Relaxed structures from a DFT study of these cases:
- an N vacancy with added 2 H near the interface of Al2O3 on GaN(0001)
- an N vacancy near the interface of Al2O3 on GaN(0001)

They can include metastable forms and reference structures, such as a clean host or a free molecule. Learned potentials proposed many of the starting structures, and made any amorphous part.

A periodic cell (Al52Ga75H6N74O79, charge +2, net moment 1 μB), relaxed in r2SCAN:
286
Lattice="11.4785 0 0 -0.4415 11.47 0 -0.3313 -0.3754 23.6772" pbc="T T T"
N 7.877 5.499 0.037
N 0.804 10.092 0.043
N 8.751 2.468 0.111
N 2.534 4.013 0.079
N 10.965 4.793 0.121
N 4.779 6.258 0.133
N 6.98 8.561 0.145
N 6.553 0.191 0.222
N 0.346 1.692 0.198
N 1.704 7.072 0.248
N 3.927 9.395 0.153
N 10.058 7.837 0.3
N 9.166 10.898 0.286
Ga 5.166 1.493 0.662
Ga 2.167 2.204 0.697
Ga 7.361 3.744 0.662
Ga 4.321 4.476 0.73
Ga 6.574 6.756 0.747
Ga 3.533 7.595 0.724
Ga 2.556 10.636 0.724
Ga 8.312 0.743 0.841
Ga 10.484 3.015 0.759
Ga 1.234 5.248 0.779
Ga 9.586 6.007 0.794
Ga 0.352 8.366 0.816
Ga 5.689 9.846 0.795
Ga 10.976 11.342 0.795
Ga 8.695 9.094 0.877
N 5.187 1.446 2.663
N 2.116 2.218 2.682
N 10.515 2.979 2.721
N 7.4 3.731 2.674
N 4.308 4.497 2.707
N 6.561 6.792 2.715
N 3.535 7.594 2.652
N 5.678 9.874 2.74
N 2.545 10.626 2.704
N 8.302 0.699 2.774
N 1.244 5.292 2.759
N 9.626 6.015 2.755
N 0.384 8.315 2.787
N 8.744 9.094 2.806
N 10.97 11.369 2.75
Ga 1.786 7.076 3.208
Ga 3.435 0.942 3.334
Ga 5.642 3.218 3.323
Ga 7.853 5.495 3.349
Ga 4.801 6.273 3.314
Ga 3.903 9.384 3.324
Ga 6.521 0.2 3.354
Ga 0.359 1.697 3.356
Ga 8.733 2.49 3.361
Ga 2.553 3.989 3.361
Ga 10.947 4.752 3.383
Ga 10.065 7.797 3.383
Ga 6.97 8.575 3.384
Ga 0.809 10.104 3.403
Ga 9.188 10.888 3.393
H 2.317 7.228 4.824
N 6.515 0.194 5.308
N 3.402 0.937 5.301
N 0.342 1.676 5.323
N 8.717 2.459 5.322
N 5.617 3.225 5.29
N 2.497 4.036 5.336
N 10.885 4.704 5.34
N 7.841 5.501 5.306
N 4.797 6.274 5.279
N 9.993 7.799 5.338
N 6.946 8.589 5.333
N 3.888 9.398 5.288
N 9.18 10.878 5.348
N 0.78 10.035 5.361
Ga 5.171 1.448 5.945
Ga 4.3 4.506 5.93
H 0.894 6.815 5.93
Ga 6.552 6.791 5.946
Ga 3.583 7.615 5.897
Ga 11.383 -0.096 6.003
Ga 8.277 0.679 5.963
Ga 2.091 2.199 5.984
Ga 10.471 2.918 5.989
Ga 7.385 3.728 5.951
Ga 9.581 6.005 5.979
Ga 8.699 9.104 5.977
Ga 5.646 9.896 5.953
Ga 2.535 10.624 5.978
Ga 1.099 5.131 6.107
Ga 0.171 8.357 6.1
N 3.377 7.554 7.821
N 8.278 0.655 7.916
N 5.16 1.441 7.89
N 2.083 2.19 7.94
N 10.5 2.936 7.949
N 7.401 3.728 7.9
N 4.296 4.501 7.868
N 9.59 6.011 7.928
N 6.522 6.807 7.888
N 8.744 9.083 7.927
N 5.61 9.87 7.896
N 2.513 10.62 7.921
N -0.086 -0.104 7.955
N 1.19 5.219 8.03
N 0.305 8.323 8.008
Ga 5.624 3.223 8.508
Ga 4.747 6.288 8.48
Ga 6.957 8.608 8.525
Ga 3.839 9.351 8.53
Ga 6.495 0.193 8.559
Ga 3.414 0.92 8.592
Ga 0.336 1.66 8.65
Ga 8.718 2.436 8.555
Ga 2.572 3.951 8.581
Ga 10.858 4.724 8.631
Ga 7.82 5.516 8.571
Ga 1.644 7.04 8.585
Ga 10.019 7.773 8.633
Ga 9.179 10.87 8.592
Ga 0.777 10.094 8.653
N 5.621 3.248 10.427
N 4.761 6.32 10.396
N 6.972 8.663 10.448
N 6.473 0.242 10.498
N 3.389 0.915 10.54
N 8.729 2.438 10.488
N 2.595 3.964 10.525
N 7.797 5.528 10.525
N 3.835 9.359 10.462
N 9.21 10.877 10.534
N 0.337 1.627 10.636
N 10.854 4.733 10.582
N 1.683 7.022 10.554
N 10.047 7.742 10.566
N 0.79 10.014 10.598
Ga 1.211 5.207 11.021
Ga 7.379 3.713 11.06
Ga 4.369 4.553 11.083
Ga 6.49 6.866 11.084
Ga 3.47 7.58 11.101
Ga 8.75 9.109 11.122
Ga 5.611 9.918 11.068
Ga 8.26 0.66 11.189
Ga 5.133 1.518 11.178
Ga 2.116 2.202 11.229
Ga 10.461 2.914 11.174
Ga 2.528 10.604 11.224
Ga 9.512 6.012 11.313
Ga 0.323 8.23 11.277
Ga -0.525 11.27 11.329
H 8.295 0.564 12.721
O 1.104 5.034 12.845
O 6.577 7.396 12.836
O 4.78 1.946 12.941
O 7.315 3.36 12.873
O 4.788 4.789 12.906
O 3.877 7.504 12.888
O 9.065 8.961 12.936
O 5.308 10.004 12.873
O 1.827 2.453 13.053
O 10.39 3.004 13.093
O 9.02 6.128 13.149
O -0.259 10.711 13.107
O 2.546 10.83 13.09
O 0.222 7.849 13.164
Al 8.131 7.672 13.687
Al 5.604 3.312 13.752
Al 0.505 3.6 13.81
Al 5.287 8.394 13.82
Al 8.719 2.912 13.905
Al 4.033 6.064 13.925
Al 0.843 6.383 13.955
Al 4.149 10.913 13.954
Al 10.563 9.198 14.098
Al 1.13 11.136 14.321
Al 2.844 2.403 14.533
O 8.657 1.328 14.739
O -0.285 5.231 14.832
O 2.436 6.198 14.764
Al 9.344 5.742 14.933
O 6.959 8.632 14.859
O 5.545 0.482 15.007
O 4.121 3.614 14.985
O 4.245 9.433 14.977
O 5.082 6.867 15.064
O 9.65 7.632 15.105
O 3.063 0.735 15.201
O 0.426 0.782 15.195
O 6.66 2.986 15.222
O 8.978 4.025 15.197
O 0.708 9.614 15.231
O 9.44 10.252 15.226
Al 10.148 0.509 15.379
O 1.366 3.148 15.364
Al 7.032 1.179 15.594
O 7.532 5.956 15.651
Al 7.955 9.652 15.952
Al 6.5 7.327 16.137
Al 7.459 4.234 16.294
Al 4.512 0.851 16.5
Al 2.433 6.51 16.509
Al 0.624 1.995 16.645
Al -0.145 5.091 16.64
O 7.258 11.11 16.567
Al 4.341 3.978 16.72
Al 4.076 9.175 16.669
O 10.321 1.477 16.837
O 0.746 6.545 16.871
O 2.601 8.229 16.856
Al 0.976 9.084 16.891
O 9.737 5.837 16.964
Al 9.618 7.622 17.032
O 7.967 8.281 17.088
O 6.15 1.458 17.207
O 3.809 2.379 17.259
O 5.918 4.542 17.362
O 3.225 5.225 17.419
O 5.328 8.065 17.357
O 10.763 8.916 17.438
O 0.017 3.585 17.517
O 3.983 10.77 17.465
O 8.498 3.836 17.779
Al 9.542 2.469 18.037
Al 7.143 0.385 18.085
O 1.518 1.415 18.125
O 1.556 9.861 18.473
Al 9.062 5.373 18.701
O 8.49 1.198 18.772
Al 3.276 2.324 18.942
O 9.698 7.229 19.008
Al 5.076 7.689 19.071
Al 10.276 9.326 19.115
Al 1.537 -0.013 19.204
Al 5.892 4.642 19.19
O 5.909 10.807 19.255
O -0.625 11.04 19.307
Al 0.31 3.479 19.386
O 2.136 3.687 19.364
Al 2.923 5.332 19.37
O 4.648 6.021 19.439
O 3.753 8.828 19.449
O 8.69 10.137 19.372
Al 4.096 10.673 19.36
O 10.56 2.212 19.501
O 10.701 4.967 19.475
O 1.668 6.654 19.451
O 3.39 0.618 19.602
Al 1.943 8.457 19.647
Al 9.867 0.515 19.684
O 4.806 3.272 19.657
O 7.533 5.221 19.703
Al -0.196 6.68 19.823
O 6.509 8.104 19.938
Al 7.117 9.701 19.866
O 0.112 8.519 20.085
O 1.582 -0.271 21.144
O 0.537 3.619 21.319
O 3.039 5.15 21.302
O 3.989 10.651 21.321
O 9.335 0.642 21.422
O 6.732 2.076 21.352
Al 5.24 2.938 21.524
O 5.817 4.761 21.521
O 2.042 8.657 21.472
O 3.415 2.296 21.566
O 8.964 3.862 21.581
Al 7.609 5.135 21.628
O 10.8 6.332 21.572
O 7.244 9.769 21.64
Al 3.167 0.472 21.666
O 8.031 6.923 21.732
O 4.843 7.651 21.742
Al 2.24 3.649 21.85
O 10.033 9.27 21.758
Al 0.478 9.598 21.755
Al 8.353 2.138 21.89
Al 10.611 4.527 21.897
Al 4.495 5.898 21.937
Al 6.643 8.077 21.875
Al 3.678 9.022 21.967
Al 9.636 7.534 22.142
Al 8.77 10.487 22.137
H 6.256 -0.202 22.877
H -0.005 1.293 22.853
H 1.339 6.716 22.904
N 3.097 0.523 23.655
N 5.271 2.87 23.653

A periodic cell (Al52Ga75H6N74O79, charge -1), relaxed in r2SCAN:
286
Lattice="11.4785 0 0 -0.4415 11.47 0 -0.3313 -0.3754 23.6772" pbc="T T T"
N 7.883 5.505 0.031
N 0.802 10.102 0.026
N 8.761 2.473 0.115
N 2.527 4.031 0.108
N 4.773 6.267 0.141
N 6.976 8.566 0.135
N 6.555 0.194 0.223
N 0.346 1.701 0.195
N 10.989 4.806 0.159
N 1.703 7.08 0.242
N 3.924 9.395 0.161
N 10.059 7.84 0.287
N 9.166 10.901 0.279
Ga 5.169 1.497 0.679
Ga 2.165 2.21 0.718
Ga 7.369 3.749 0.681
Ga 2.554 10.639 0.74
Ga 10.495 3.026 0.792
Ga 4.324 4.482 0.757
Ga 9.594 6.014 0.821
Ga 6.574 6.76 0.763
Ga 3.51 7.593 0.782
Ga 0.362 8.366 0.841
Ga 5.685 9.845 0.816
Ga 10.978 11.347 0.803
Ga 8.315 0.746 0.854
Ga 1.252 5.292 0.882
Ga 8.697 9.093 0.882
N 5.19 1.452 2.663
N 2.114 2.213 2.677
N 10.521 2.994 2.736
N 7.404 3.737 2.676
N 4.314 4.494 2.71
N 6.568 6.793 2.711
N 3.523 7.6 2.679
N 5.676 9.88 2.745
N 2.546 10.632 2.698
N 10.958 11.388 2.741
N 8.301 0.709 2.776
N 1.27 5.351 2.834
N 9.634 6.018 2.763
N 0.362 8.352 2.758
N 8.73 9.104 2.796
Ga 3.434 0.94 3.345
Ga 5.643 3.226 3.343
Ga 4.791 6.284 3.331
Ga 6.519 0.2 3.37
Ga 0.359 1.705 3.373
Ga 8.739 2.499 3.378
Ga 2.549 3.994 3.386
Ga 10.984 4.774 3.423
Ga 7.861 5.505 3.37
Ga 10.071 7.816 3.387
Ga 6.965 8.576 3.397
Ga 3.898 9.374 3.354
Ga 0.798 10.117 3.404
Ga 9.184 10.891 3.4
Ga 1.789 7.203 3.576
N 6.512 0.178 5.317
N 3.422 0.887 5.302
N 0.33 1.658 5.331
N 8.717 2.453 5.332
N 5.629 3.214 5.301
N 2.528 3.871 5.323
N 7.864 5.502 5.319
N 4.816 6.262 5.269
N 9.979 7.819 5.325
N 6.944 8.588 5.338
N 3.886 9.36 5.301
N 9.166 10.878 5.348
N 10.924 4.68 5.367
N 0.762 10.085 5.351
Ga 3.347 7.506 5.784
Ga 5.173 1.436 5.947
Ga 4.276 4.504 5.913
H 0.65 6.712 5.927
Ga 6.536 6.785 5.936
Ga 8.27 0.672 5.965
Ga 2.099 2.128 5.981
Ga 10.481 2.917 5.993
Ga 7.391 3.733 5.954
Ga 9.629 6.012 5.969
Ga 0.289 8.284 5.964
Ga 8.706 9.093 5.971
Ga 5.619 9.862 5.957
Ga 2.54 10.579 5.965
Ga 10.931 11.359 6.003
Ga 1.2 5.11 6.144
H 2.466 6.125 6.104
N 3.386 7.581 7.845
N 8.271 0.651 7.921
N 5.158 1.44 7.899
N 7.397 3.727 7.909
N 4.285 4.497 7.869
N 9.591 6.003 7.928
N 6.518 6.803 7.888
N 0.326 8.313 7.95
N 8.742 9.078 7.927
N 5.614 9.871 7.908
N 2.516 10.613 7.92
N -0.095 -0.113 7.96
N 2.08 2.163 7.95
N 10.488 2.919 7.961
N 1.166 5.168 8.116
Ga 4.721 6.306 8.444
Ga 5.613 3.228 8.499
Ga 1.655 7.022 8.544
Ga 6.955 8.603 8.509
Ga 3.838 9.335 8.516
Ga 6.489 0.188 8.555
Ga 3.411 0.903 8.585
Ga 0.331 1.648 8.639
Ga 8.709 2.429 8.551
Ga 2.568 3.93 8.583
Ga 10.848 4.71 8.631
Ga 7.818 5.522 8.552
Ga 10.051 7.775 8.58
Ga 0.778 10.067 8.612
Ga 9.173 10.863 8.58
N 5.616 3.244 10.433
N 4.755 6.313 10.388
N 6.969 8.657 10.445
N 6.466 0.239 10.507
N 3.387 0.907 10.547
N 8.718 2.433 10.494
N 2.597 3.947 10.541
N 7.79 5.526 10.523
N 10.049 7.739 10.543
N 3.834 9.36 10.472
N 9.198 10.875 10.531
N 0.33 1.621 10.642
N 10.836 4.723 10.602
N 1.677 7.013 10.556
N 0.787 10.008 10.584
Ga 7.375 3.71 11.048
Ga 1.205 5.197 10.988
Ga 4.367 4.554 11.066
Ga 6.481 6.862 11.055
Ga 3.464 7.573 11.073
Ga 8.754 9.096 11.085
Ga 5.608 9.911 11.051
Ga 8.256 0.65 11.184
Ga 5.129 1.514 11.171
Ga 2.112 2.191 11.217
Ga 10.453 2.905 11.161
Ga 0.325 8.221 11.24
Ga 2.525 10.594 11.204
Ga 9.507 6.011 11.283
Ga -0.528 11.255 11.296
H 8.282 0.588 12.719
O 1.101 5.017 12.836
O 6.558 7.383 12.827
O 7.309 3.369 12.88
O 4.77 4.783 12.914
O 3.861 7.502 12.884
O 9.055 8.958 12.92
O 5.315 9.994 12.873
O 4.777 1.94 12.954
O 1.823 2.434 13.058
O 10.388 2.988 13.102
O 9.008 6.132 13.145
O -0.266 10.7 13.097
O 2.545 10.837 13.095
O 0.211 7.849 13.162
Al 5.598 3.316 13.742
Al 8.114 7.671 13.652
Al 0.507 3.581 13.791
Al 5.273 8.381 13.797
Al 8.719 2.908 13.891
Al 4.014 6.064 13.915
Al 0.83 6.372 13.925
Al 4.156 10.899 13.938
Al 10.554 9.191 14.063
Al 1.119 11.14 14.293
Al 2.846 2.404 14.527
O 8.645 1.336 14.755
O -0.298 5.241 14.828
O 2.413 6.202 14.764
Al 9.331 5.746 14.918
O 6.953 8.621 14.85
O 5.531 0.468 15.013
O 4.113 3.611 14.997
O 4.237 9.422 14.973
O 5.067 6.858 15.061
O 9.649 7.632 15.106
O 0.41 0.791 15.16
O 3.043 0.753 15.227
O 6.641 2.984 15.232
O 8.969 4.024 15.189
O 0.711 9.636 15.233
O 9.433 10.245 15.212
Al 10.138 0.501 15.359
O 1.357 3.153 15.366
Al 7.017 1.178 15.591
O 7.516 5.945 15.655
Al 7.951 9.641 15.937
Al 6.488 7.321 16.122
Al 7.458 4.225 16.297
Al 4.495 0.847 16.501
Al 2.41 6.494 16.512
Al 0.621 1.967 16.626
Al -0.172 5.058 16.631
O 7.25 11.096 16.558
Al 4.35 3.974 16.727
Al 4.06 9.162 16.663
O 10.324 1.421 16.842
O 2.573 8.222 16.85
O 0.744 6.472 16.932
Al 0.976 9.13 16.892
O 9.72 5.836 16.956
Al 9.62 7.622 17.021
O 7.965 8.277 17.08
O 6.146 1.444 17.209
O 3.818 2.38 17.283
O 5.32 8.059 17.347
O 5.926 4.53 17.381
O 3.242 5.229 17.413
O 10.771 8.914 17.436
O -0.046 3.538 17.5
O 3.974 10.76 17.459
O 8.508 3.824 17.774
Al 9.584 2.473 18.018
Al 7.156 0.38 18.078
O 1.503 1.389 18.1
O 1.56 9.874 18.475
Al 9.066 5.369 18.694
O 8.501 1.206 18.755
Al 3.311 2.34 18.974
O 9.7 7.238 19
Al 5.074 7.689 19.067
Al 10.268 9.309 19.123
Al 1.531 -0.005 19.208
Al 5.901 4.647 19.216
O 5.908 10.81 19.249
O 2.13 3.69 19.321
O 8.678 10.136 19.337
O -0.63 11.026 19.318
Al 0.311 3.485 19.391
O 10.723 4.979 19.42
Al 2.931 5.328 19.373
O 4.653 6.022 19.426
O 3.751 8.829 19.419
Al 4.092 10.673 19.358
O 10.574 2.205 19.509
O 1.687 6.655 19.465
O 3.395 0.625 19.593
Al 1.947 8.46 19.647
Al 9.863 0.513 19.677
O 4.811 3.279 19.675
O 7.55 5.215 19.707
Al -0.187 6.675 19.809
O 6.508 8.105 19.925
Al 7.115 9.7 19.86
O 0.121 8.509 20.072
O 1.584 -0.261 21.136
O 6.753 2.114 21.341
O 0.549 3.648 21.313
O 3.053 5.138 21.297
O 3.982 10.647 21.311
O 9.326 0.638 21.41
O 5.822 4.783 21.511
O 2.048 8.674 21.461
O 3.401 2.307 21.556
Al 5.251 2.952 21.569
O 8.994 3.872 21.59
O 10.793 6.323 21.551
O 7.247 9.771 21.627
Al 3.165 0.478 21.686
Al 7.623 5.14 21.657
O 8.033 6.932 21.716
O 4.837 7.657 21.724
O 10.028 9.272 21.725
Al 0.483 9.608 21.767
Al 8.367 2.149 21.907
Al 2.238 3.664 21.903
Al 6.642 8.079 21.885
Al 10.633 4.534 21.962
Al 4.491 5.906 21.965
Al 3.676 9.026 21.995
Al 9.64 7.533 22.143
Al 8.77 10.488 22.143
H 6.259 -0.204 22.88
H -0.009 1.307 22.851
H 1.343 6.698 22.9
N 5.272 2.877 23.644
N 3.1 0.53 23.651

A periodic cell (Al52Ga75H6N74O79, charge -1), relaxed in r2SCAN:
286
Lattice="11.4785 0 0 -0.4415 11.47 0 -0.3313 -0.3754 23.6772" pbc="T T T"
N 7.885 5.495 0.031
N 8.753 2.454 0.103
N 2.543 3.996 0.07
N 10.969 4.78 0.119
N 4.778 6.253 0.143
N 6.989 8.552 0.143
N 0.81 10.063 0.056
N 6.556 0.176 0.221
N 0.35 1.675 0.185
N 1.71 7.052 0.243
N 3.928 9.373 0.17
N 10.086 7.83 0.316
N 9.169 10.884 0.283
Ga 5.173 1.481 0.676
Ga 2.17 2.189 0.707
Ga 7.371 3.738 0.677
Ga 4.327 4.466 0.746
Ga 10.49 3.001 0.767
Ga 1.244 5.239 0.805
Ga 9.598 6.001 0.816
Ga 6.577 6.747 0.768
Ga 3.512 7.569 0.792
Ga 5.692 9.829 0.817
Ga 2.56 10.62 0.75
Ga 10.983 11.323 0.807
Ga 8.315 0.73 0.852
Ga 0.393 8.325 0.91
Ga 8.71 9.077 0.898
N 5.191 1.443 2.66
N 2.12 2.187 2.67
N 10.505 2.96 2.709
N 7.405 3.732 2.672
N 4.319 4.487 2.702
N 1.243 5.23 2.721
N 6.568 6.786 2.72
N 3.519 7.571 2.692
N 5.681 9.865 2.744
N 2.547 10.617 2.706
N 10.962 11.363 2.74
N 8.297 0.694 2.774
N 9.633 6.018 2.759
N 8.753 9.088 2.814
N 0.436 8.269 2.859
Ga 3.436 0.926 3.348
Ga 5.646 3.217 3.334
Ga 4.797 6.274 3.345
Ga 3.895 9.357 3.347
Ga 6.517 0.189 3.367
Ga 0.357 1.691 3.359
Ga 8.732 2.486 3.372
Ga 2.555 3.965 3.359
Ga 10.959 4.74 3.378
Ga 7.864 5.502 3.37
Ga 10.103 7.803 3.42
Ga 6.976 8.57 3.402
Ga 0.802 10.092 3.428
Ga 9.187 10.886 3.407
Ga 1.844 6.941 3.579
N 6.506 0.199 5.315
N 3.408 0.934 5.305
N 0.325 1.725 5.316
N 8.711 2.471 5.326
N 5.631 3.231 5.293
N 2.528 3.968 5.319
N 10.887 4.708 5.318
N 7.856 5.527 5.32
N 4.791 6.288 5.295
N 6.947 8.601 5.343
N 3.896 9.403 5.285
N 10.009 7.856 5.359
N 0.714 10.2 5.354
N 9.153 10.907 5.355
Ga 3.353 7.565 5.803
Ga 5.165 1.453 5.943
Ga 7.392 3.752 5.949
Ga 4.297 4.517 5.913
Ga 1.185 5.275 5.931
H 1.837 8.208 5.944
Ga 5.62 9.884 5.948
Ga 11.348 -0.026 6.003
Ga 8.259 0.697 5.968
Ga 2.088 2.197 5.976
Ga 10.475 2.966 5.977
Ga 9.628 6.044 5.965
H 0.629 6.787 5.993
Ga 6.531 6.805 5.95
Ga 8.702 9.121 5.982
Ga 2.515 10.607 5.959
Ga 0.239 8.439 6.134
N 3.394 7.549 7.841
N 8.264 0.678 7.925
N 5.153 1.455 7.894
N 2.076 2.197 7.941
N 10.491 2.962 7.946
N 7.395 3.745 7.904
N 4.299 4.508 7.863
N 9.591 6.035 7.924
N 6.524 6.82 7.899
N 8.725 9.109 7.939
N 5.6 9.886 7.903
N 2.501 10.627 7.92
N -0.11 -0.068 7.966
N 1.208 5.244 7.964
N 0.266 8.371 8.079
Ga 8.714 2.459 8.545
Ga 5.615 3.238 8.499
Ga 2.556 3.981 8.534
Ga 4.735 6.306 8.459
Ga 1.637 7.068 8.537
Ga 6.942 8.625 8.515
Ga 3.823 9.339 8.499
Ga 6.482 0.204 8.553
Ga 3.404 0.926 8.575
Ga 0.325 1.689 8.634
Ga 10.893 4.76 8.569
Ga 7.825 5.534 8.552
Ga 10.005 7.799 8.629
Ga 9.165 10.892 8.59
Ga 0.761 10.127 8.654
N 5.613 3.258 10.432
N 4.758 6.326 10.397
N 6.461 0.255 10.504
N 3.381 0.929 10.539
N 8.718 2.458 10.487
N 2.586 3.978 10.505
N 7.793 5.538 10.523
N 6.962 8.674 10.451
N 3.825 9.373 10.46
N 9.193 10.896 10.544
N 0.325 1.648 10.636
N 10.854 4.753 10.557
N 1.673 7.036 10.552
N 10.027 7.758 10.579
N 0.781 10.045 10.614
Ga 7.371 3.726 11.049
Ga 1.208 5.224 10.988
Ga 5.599 9.926 11.045
Ga 10.455 2.94 11.14
Ga 4.358 4.566 11.059
Ga 6.485 6.875 11.059
Ga 3.463 7.588 11.072
Ga 8.74 9.122 11.109
Ga 8.25 0.677 11.181
Ga 5.123 1.528 11.168
Ga 2.107 2.22 11.197
Ga 0.317 8.245 11.24
Ga 2.525 10.617 11.208
Ga 9.511 6.02 11.281
Ga -0.535 11.287 11.316
H 8.267 0.628 12.716
O 1.093 5.034 12.829
O 6.566 7.386 12.832
O 7.305 3.381 12.879
O 4.756 4.783 12.911
O 3.866 7.512 12.881
O 9.049 8.976 12.941
O 5.316 9.999 12.869
O 4.775 1.943 12.953
O 1.829 2.456 13.044
O 10.386 3.009 13.085
O 9.015 6.133 13.147
O -0.273 10.72 13.113
O 2.548 10.845 13.099
O 0.21 7.864 13.166
Al 5.595 3.319 13.742
Al 8.122 7.672 13.66
Al 0.506 3.594 13.784
Al 5.28 8.386 13.797
Al 8.719 2.91 13.884
Al 4.014 6.072 13.91
Al 0.828 6.385 13.926
Al 4.16 10.9 13.937
Al 10.556 9.202 14.072
Al 1.123 11.145 14.304
Al 2.845 2.408 14.517
O 8.648 1.337 14.752
O -0.296 5.243 14.826
O 2.414 6.205 14.758
Al 9.334 5.742 14.919
O 6.955 8.621 14.856
O 5.53 0.471 15.013
O 4.116 3.606 15
O 4.244 9.424 14.972
O 5.069 6.859 15.059
O 9.647 7.63 15.111
O 0.414 0.795 15.171
O 3.04 0.759 15.227
O 6.642 2.981 15.23
O 8.97 4.021 15.187
O 0.714 9.637 15.239
O 9.439 10.248 15.23
Al 10.141 0.505 15.363
O 1.356 3.156 15.357
Al 7.018 1.177 15.59
O 7.519 5.943 15.658
Al 7.955 9.639 15.944
Al 6.49 7.318 16.123
Al 7.458 4.222 16.294
Al 4.493 0.847 16.501
Al 2.416 6.493 16.507
Al 0.625 1.974 16.63
Al -0.162 5.061 16.628
O 7.247 11.094 16.556
Al 4.348 3.967 16.729
Al 4.067 9.16 16.661
O 10.321 1.437 16.84
O 2.581 8.219 16.846
O 0.747 6.484 16.919
Al 0.979 9.116 16.894
O 9.727 5.828 16.958
Al 9.621 7.616 17.026
O 7.967 8.273 17.085
O 6.146 1.443 17.21
O 3.816 2.374 17.291
O 5.324 8.056 17.349
O 5.925 4.525 17.379
O 3.237 5.224 17.412
O 10.773 8.906 17.44
O -0.019 3.549 17.503
O 3.977 10.755 17.458
O 8.506 3.819 17.775
Al 9.565 2.46 18.027
Al 7.148 0.37 18.078
O 1.496 1.385 18.109
O 1.562 9.86 18.479
Al 9.068 5.364 18.695
O 8.496 1.188 18.759
Al 3.325 2.33 18.989
O 9.704 7.226 19
Al 5.08 7.68 19.067
Al 10.276 9.302 19.126
Al 1.535 -0.016 19.21
Al 5.906 4.641 19.214
O 5.91 10.793 19.248
O 2.142 3.678 19.334
O 8.685 10.123 19.344
O -0.625 11.019 19.32
Al 0.317 3.469 19.382
O 10.718 4.963 19.438
Al 2.933 5.323 19.371
O 4.656 6.013 19.422
O 3.752 8.814 19.42
Al 4.093 10.656 19.358
O 10.567 2.197 19.503
O 1.685 6.644 19.463
O 3.394 0.605 19.591
Al 9.865 0.501 19.679
O 4.824 3.269 19.674
O 7.551 5.218 19.705
Al 1.948 8.448 19.653
Al -0.188 6.666 19.815
O 6.515 8.091 19.93
Al 7.12 9.687 19.863
O 0.123 8.498 20.08
O 1.588 -0.285 21.146
O 6.746 2.079 21.331
O 0.549 3.625 21.302
O 3.061 5.128 21.292
O 3.986 10.626 21.312
O 9.33 0.624 21.41
O 3.411 2.282 21.535
O 5.828 4.769 21.511
O 2.053 8.652 21.469
Al 5.257 2.934 21.564
O 8.978 3.852 21.571
O 10.798 6.313 21.556
O 7.253 9.759 21.63
Al 3.171 0.455 21.687
Al 7.626 5.134 21.657
O 8.051 6.925 21.729
O 4.847 7.643 21.73
O 10.04 9.26 21.742
Al 0.49 9.585 21.787
Al 8.358 2.13 21.898
Al 2.246 3.64 21.87
Al 10.622 4.514 21.924
Al 6.653 8.067 21.891
Al 4.497 5.892 21.967
Al 3.681 9.007 22.004
Al 8.775 10.474 22.147
Al 9.659 7.523 22.169
H 0 1.275 22.841
H 6.261 -0.219 22.877
H 1.341 6.72 22.902
N 3.106 0.507 23.649
N 5.276 2.861 23.638
